Computed values

## clean α-Al$_2$O$_3$(0001) slab, F atom (bonded to S; F-S 1.54 Å) of intact adsorbed SF4, 0.73 nm⁻² coverage
HSE06 ΔSCF on r2SCAN+rVV10 geometries results
remark: its lab check passed, but had no case like this; partly dissociated, with a bond stretched by over 18%; at best metastable, as a reacted form is lower; less sure, as electrons probably drifted into a level that the hole pulls down
F 1s core ionization energy (relative to the vacuum level of the surface with no adsorbate, calibrated using one experimental peak): 694.00 eV

## the reaction AlF2I* → AlF2* + I* on Al-terminated NiAl(100)
harmonic transition-state theory on RPBE//rev-vdW-DF2 results
log₁₀ of the forward rate constant k$_f$ (s⁻¹) at 200 °C: 10.9
log₁₀ of the forward rate constant k$_f$ (s⁻¹) at 300 °C: 11.2
log₁₀ of the forward rate constant k$_f$ (s⁻¹) at 400 °C: 11.4
300 °C reverse rate constant per site at unit coverages, log10(k/s⁻¹): 9.4
log₁₀ of the surface reaction probability per collision from the gas phase at 300 °C: 0.0

## In$_2$O$_3$ in the amorphous state, In atom (with a share of the trapped electrons; neighbours O at 2.07, 2.07, 2.23 and 2.47 Å; nearest metal In at 2.84 Å; 1.63 Å from the defect) at an O vacancy with one H 2.1 Å away (charge -1; as H on metal; the missing O was bonded to 3 In; the metals nearest to the vacant site are In at 1.6 Å, In at 1.8 Å, In at 2.1 Å, In at 3.6 Å and In at 3.8 Å)
LAK ΔSCF on r2SCAN geometries results
remark: not checked against measurements; a learned potential made the glass; it may ionize in a larger cell; metals trap two of the electrons, and in HSE06 such forms are almost never as stable as charge +1; without the cell's charged background, about 0.2 eV higher per unit of positive charge
In 3d BE shift vs. mean In BE of the defect-free film: -0.48 eV

## HfO$_2$ with the monoclinic P21/c structure and dual cation substitution by Si (3.12%) and Ce (3.12%), 0 GPa, Hf$_{30}$SiCeO$_{64}$ quasirandom supercell, single configuration
LDA results
remark: not checked against measurements
tr(ε$_∞$)/3: 5.02

## TaC [Fm-3m], interstitial Ar diffusion, at the energy minimum Ar displaces one C atom and sits on its lattice site
PBEsol on rescaled r2SCAN geometries results
remark: not checked against measurements; the small cell strains the interstitial, raising its energy; the small cell strains the saddle, raising its energy; a lower path may have been missed
3D migration energy barrier E$_m$ without zero-point correction: 3.40 eV
energy barrier to diffusion in 3D with zero-point vibrational energy from r2SCAN: 3.40 eV

## single Cs atom on suspended single-layer InSe with one V_Se in the top face
rev-vdW-DF2 on r2SCAN+rVV10 geometries results
remark: the same calculation in r2SCAN+rVV10 missed its lab check
adsorption energy at the most stable site, relative to the isolated atom (positive = bound): 2.42 eV
energy of the lowest-energy site referenced to the adatom on the pristine sheet: -0.50 eV

## clean Si(111)-2×2 with adatoms, band of the Si-H stretch of SiH bonded to three Si (one mode per cell) at the reacting site after the step SiH2Cl2(g) → SiHCl2* + H* (at an adatom and the nearest rest atom (bare Si and bare Si)), 1.5 nm² cell
r2SCAN+rVV10 results
remark: the product may have lower forms
mean internuclear distance r of the bonds taking part in the stretch: 1.493 Å
Cartesian IFC between the bonded atoms in the bond direction: 16.0 eV/Å²

## baddeleyite (ZrO$_2$), Sc atom occupying a Zr lattice site next to the H interstitial, charge +1, spin 1/2, about C1 symmetry, nucleus: O with 3 Zr at 2.06 to 2.15 Å, 2.74 Å from the atom with the most spin
r2SCAN on HSE06 geometries results
remark: a lower, rearranged state exists
electric quadrupole interaction constant eQV_zz/h of O-17: 0.93 MHz
local spin population from Voronoi analysis: 0.058 electrons